Task: estimate the r2SCAN+rVV10 result for interstitial Co in Mg3ZnTe4 in P-43m.
Answer: Co–host binding energy for a single guest atom -2.73 eV, lattice volume expansion due to a single cobalt interstitial 7.0 Å³ and change in total magnetization of the cell upon insertion of one Co atom 1 Bohr magnetons

Q: What does r2SCAN+rVV10 give for the (101) face of ZrAu intermetallic in P4/mmm, tetragonal?
A: The workfunction is 4.22 eV.